| formula | system | functional | remark | result |
|---|---|---|---|---|
| amorphous SiO<sub>2</sub> with 4.1 OH/nm² | reaction O-H* + Hf(NMe2)4 → O-Hf(NMe2)3* + HNMe2 (Hf(NMe2)4 = tetrakis(dimethylamido)hafnium) at a full inhibitor layer of HCOOH (bound by HCOOH + OH* → CHO2* + H2O; 4.1 per nm²), less one molecule per cell,, 10 Pa gas pressure, 1.45 nm² cell | transition-state theory on ωB97M-V//r²SCAN+rVV10 | not checked against measurements; from a constrained structure, not a true saddle; one patch of a glass that a learned potential made; the slab has a lower form; with estimated vibrations | log10 of the net turnover frequency in s⁻¹ at 150 °C, neglecting competing reactions 4.1; log10 of the net turnover frequency in s⁻¹ at 250 °C, neglecting competing reactions 3.6; log10 of the net turnover frequency in s⁻¹ at 350 °C, neglecting competing reactions 2.3 |
| amorphous Si<sub>3</sub>N<sub>4</sub>, surface groups: 4.3 NH<sub>2</sub>/nm² + 4.3 NH/nm² | reaction [C4H7O2]* + MoCl5 → Cl* + [C4H7O2]MoCl4 at a full inhibitor layer of butanoic acid (bound by nPrCOOH + NH2* → C4H7O2* + NH3; 4.3 per nm²), 10 Pa gas pressure, 1.16 nm² cell | transition-state theory on optB88-vdW//r²SCAN+rVV10 | not checked against measurements; a structure isn't fully relaxed; from a constrained structure, not a true saddle; its edge-sharing tetrahedra may be unusually reactive; its electronic state is in doubt; one patch of a glass that a learned potential made; other bonds change too; the final products' energy is unknown; the slab has a lower form; with estimated vibrations | log10 of the net turnover frequency in s⁻¹ at 250 °C, neglecting competing reactions -37.2; log10 of the net turnover frequency in s⁻¹ at 400 °C, neglecting competing reactions -29.4; log10 of the net turnover frequency in s⁻¹ at 550 °C, neglecting competing reactions -24.4 |
| clean tungsten (110) surface | reaction HfCp(NMe2)3 → C11H22HfN3* + H* (by C-H scission; HfCp(NMe2)3 = (cyclopentadienyl)tris(dimethylamido)hafnium) at a full inhibitor layer of trimethoxy(phenyl)silane (bound by SiPh(OMe)3 → SiC9H13O3* + ½ H2; 1.3 per nm²), 10 Pa gas pressure, 1.48 nm² cell | transition-state theory on r²SCAN+rVV10 | not checked against measurements; assumes that the H is carried off; other bonds change too; with estimated vibrations | log10 of the net turnover frequency in s⁻¹ at 150 °C, neglecting competing reactions -1.8; log10 of the net turnover frequency in s⁻¹ at 250 °C, neglecting competing reactions -2.8; log10 of the net turnover frequency in s⁻¹ at 350 °C, neglecting competing reactions -3.5 |
| NiSi(010) (bare, space group Pnma, shortest axis b) | reaction HfCl4 → HfCl3* + Cl* at a full inhibitor layer of (dimethylamino)trimethylsilane (bound by SiMe3(NMe2) → SiC5H14N* + ½ H2; 0.9 per nm²), 10 Pa gas pressure, 1.13 nm² cell | transition-state theory on r²SCAN+rVV10 | not checked against measurements; the product can fall back, so it assumes a further step that takes 1 s; the slab has a lower form; with estimated vibrations | log10 of the net turnover frequency in s⁻¹ at 150 °C, neglecting competing reactions -1.5; log10 of the net turnover frequency in s⁻¹ at 250 °C, neglecting competing reactions -1.1; log10 of the net turnover frequency in s⁻¹ at 350 °C, neglecting competing reactions -1.2 |
| TiN(100) (clean surface) | reaction C2H5O* + H2O → EtOH + OH* at a full inhibitor layer of ethanol (bound by EtOH → C2H5O* + ½ H2; 6.7 per nm²), 10 Pa gas pressure, 1.78 nm² cell | transition-state theory on rev-vdW-DF2//r²SCAN+rVV10 | r2SCAN+rVV10 missed its lab check on layers' densities and losses; the reference surface relaxed to a lower form | log10 of the net turnover frequency in s⁻¹ at 150 °C, neglecting competing reactions 0.6; log10 of the net turnover frequency in s⁻¹ at 250 °C, neglecting competing reactions 1.6; log10 of the net turnover frequency in s⁻¹ at 350 °C, neglecting competing reactions 2.3; log10 of the net turnover frequency in s⁻¹ at 450 °C, neglecting competing reactions 2.7 |
| clean molybdenum (110) surface | reaction MoOCl4 → MoOCl3* + Cl* at a full inhibitor layer of 3-hexyne (bound by hexyne → C6H9* + ½ H2; 3.3 per nm²), less one molecule per cell,, 10 Pa gas pressure, 1.54 nm² cell | transition-state theory on optB88-vdW//r²SCAN+rVV10 | not checked against measurements; an upper limit; other bonds change too; with estimated vibrations | log10 of the net turnover frequency in s⁻¹ at 250 °C, neglecting competing reactions 4.2; log10 of the net turnover frequency in s⁻¹ at 400 °C, neglecting competing reactions 4.1; log10 of the net turnover frequency in s⁻¹ at 550 °C, neglecting competing reactions 4.1 |
| clean ruthenium (0001) surface | reaction HfCp(NMe2)3 → C11H22HfN3* + H* (by C-H scission; HfCp(NMe2)3 = (cyclopentadienyl)tris(dimethylamido)hafnium) at a full inhibitor layer of butylphosphonic acid (bound by BuPO3H2 → PC4H10O3* + ½ H2; 5.7 per nm²), less one molecule per cell,, 10 Pa gas pressure, 1.57 nm² cell | transition-state theory on rev-vdW-DF2//r²SCAN+rVV10 | not checked against measurements; from a constrained structure, not a true saddle; the final products' energy is unknown; the reference layer relaxed to a lower form; with estimated vibrations | log10 of the net turnover frequency in s⁻¹ at 150 °C, neglecting competing reactions -62.9; log10 of the net turnover frequency in s⁻¹ at 250 °C, neglecting competing reactions -52.2; log10 of the net turnover frequency in s⁻¹ at 350 °C, neglecting competing reactions -44.9 |
| amorphous HfO<sub>2</sub> with 6.7 OH/nm² | reaction [C4H12NSi]* + Ru(tmm)(CO)3 → [C4H12NSi]Ru(tmm)(CO)2* + CO (Ru(tmm)(CO)3 = tricarbonyl(trimethylenemethane)ruthenium) at a full inhibitor layer of bis(dimethylamino)dimethylsilane (bound by SiMe2(NMe2)2 + H* → SiC4H12N* + C2H7N; 1.7 per nm²), 10 Pa gas pressure, 1.19 nm² cell | transition-state theory on optB88-vdW//r²SCAN+rVV10 | not checked against measurements; an unconfirmed saddle; one patch of a glass that a learned potential made; with estimated vibrations | log10 of the net turnover frequency in s⁻¹ at 150 °C, neglecting competing reactions -16.4; log10 of the net turnover frequency in s⁻¹ at 250 °C, neglecting competing reactions -13.4; log10 of the net turnover frequency in s⁻¹ at 350 °C, neglecting competing reactions -11.3 |
| bare Cu(111) | reaction EtOH → OEt* + H* (by O-H scission; EtOH = ethanol), 0.88 nm² cell, gas at 10 Pa | transition-state theory on optB88-vdW//r²SCAN+rVV10 | r2SCAN+rVV10 missed its lab check on sticking probabilities; assumes that the H is carried off | log10 of the net turnover frequency in s⁻¹ at 150 °C, neglecting competing reactions -5.6; log10 of the net turnover frequency in s⁻¹ at 250 °C, neglecting competing reactions -4.3; log10 of the net turnover frequency in s⁻¹ at 350 °C, neglecting competing reactions -3.4; log10 of the net turnover frequency in s⁻¹ at 450 °C, neglecting competing reactions -2.7 |
| amorphous Al2O3 with 7.2 OH per nm² | reaction [C2H3O2]* + Ru(EtCp)2 → EtCp* + [C2H3O2]Ru(EtCp)* (Ru(EtCp)2 = bis(ethylcyclopentadienyl)ruthenium) at a full inhibitor layer of acetic acid (bound by AcOH + OH* → C2H3O2* + H2O; 5.4 per nm²), less one molecule per cell,, 1.11 nm² cell, gas at 10 Pa | transition-state theory on HSE06-D3(BJ)//r²SCAN+rVV10 | not checked against measurements; from a constrained structure, not a true saddle; one patch of a glass that a learned potential made; the final products' energy is unknown; the reference layer relaxed to a lower form; the slab has a lower form; with estimated vibrations | log10 of the net turnover frequency in s⁻¹ at 150 °C, neglecting competing reactions -45.8; log10 of the net turnover frequency in s⁻¹ at 250 °C, neglecting competing reactions -37.5; log10 of the net turnover frequency in s⁻¹ at 350 °C, neglecting competing reactions -31.9 |
| amorphous TiO<sub>2</sub> with 4.1 OH/nm² | reaction O-H* + MoO2Cl2 → O-MoO2Cl* + HCl at a full inhibitor layer of (dimethylamino)trimethylsilane (bound by SiMe3(NMe2) + H* → SiC3H9* + C2H7N; 3.4 per nm²), less one molecule per cell,, 10 Pa gas pressure, 1.46 nm² cell | transition-state theory on r²SCAN+rVV10 | not checked against measurements; one patch of a glass that a learned potential made; with estimated vibrations | log10 of the net turnover frequency in s⁻¹ at 250 °C, neglecting competing reactions 1.7; log10 of the net turnover frequency in s⁻¹ at 400 °C, neglecting competing reactions 1.0; log10 of the net turnover frequency in s⁻¹ at 550 °C, neglecting competing reactions 0.5 |
| hydroxylated monoclinic ZrO<sub>2</sub>(-111) with 4.5 bridging OH nm⁻² | reaction Ru(tmm)(CO)3 → Ru(tmm)(CO)2* + CO (Ru(tmm)(CO)3 = tricarbonyl(trimethylenemethane)ruthenium) at a full inhibitor layer of bis(dimethylamino)dimethylsilane (bound by SiMe2(NMe2)2 + H* → SiC4H12N* + C2H7N; 2.3 per nm²), less one molecule per cell,, 10 Pa gas pressure, 1.33 nm² cell | transition-state theory on r²SCAN+rVV10 | not checked against measurements; an unconfirmed saddle; with estimated vibrations | log10 of the net turnover frequency in s⁻¹ at 150 °C, neglecting competing reactions -7.7; log10 of the net turnover frequency in s⁻¹ at 250 °C, neglecting competing reactions -6.3; log10 of the net turnover frequency in s⁻¹ at 350 °C, neglecting competing reactions -5.3 |